Calculated properties

crystal, symmetry, case, method, first inflection of the B K edge with a whole hole [eV], first peak of the B K edge with a whole hole [eV], cross-section at the first peak of the B K edge with a whole hole [Mb], tallest peak of the B K edge with a whole hole [eV]
SrB2O3F2, "P31m, #157", "element: B, hole: whole", "r2SCAN, with a whole hole", 196.2, 196.5, 10.958, 196.5